First-principles data

CuPd3As (P21/m, monoclinic)
functional: r²SCAN
Pd-4d N(E_F) per eV per Pd atom: 0.28
Cu-3d N(E_F) per eV per Cu atom: 0.15
As-4s N(E_F) per eV per As atom: 0.086
As-4p N(E_F) per eV per As atom: 0.42